At the r²SCAN+rVV10 level, the etch step (*GeH)(*Si)2Si(OH) + H2O(g) + H2O(g) → (*GeH)(*Si)Si(OH)2 + *SiH + H2O(g) (H2O breaking the Si-Si back bond, with a second H2O as the proton's relay) on H-terminated Si0.5Ge0.5(100)-(2×1) with one H per dimer atom (Si site with initial bond lengths Si–O 1.66 Å, Si–Si 2.35 and 2.36 Å, Si–Ge 2.47 Å, cleavage of the 2.36 Å bond, 1.22 nm² surface cell) (remark: one random arrangement of the alloy) shows a Si-O distance at the transition state (a bond that the reaction forms) of 1.70 Å, a O-H distance at the transition state (a bond that the reaction forms) of 1.04 Å, a Si-H distance at the transition state (a bond that the reaction forms) of 1.90 Å, a transition-state O-H bond length, shorter of the two bonds broken of 1.14 Å, an O-H bond length at the saddle point, longer of two broken bonds of 1.45 Å and a TS bond distance of the Si–Si bond cleaved in the reaction of 3.48 Å.